Within r²SCAN+rVV10, a surface Ru atom (bonded to H and 9 Ru, and to Si of the adsorbate; 0.1 Å above the adsorbate-free surface's top heavy atom; one of 2 alike) beside the adsorbed product of the step SiH3(NiPr2) → SiH3* + NiPr2* on adsorbate-free Ru(0001) (adsorbed at a surface density of 0.99 × 10¹⁴ per cm²) (remark: the product may have lower forms) is found to have an internuclear distance of the ruthenium-hydrogen bond of 1.69 angstrom, a d_min(Ru–Ru) of 2.61 angstrom, a length of the longest ruthenium–ruthenium bond of 2.79 angstrom and a d(Ru–Si_ads) of 2.40 angstrom.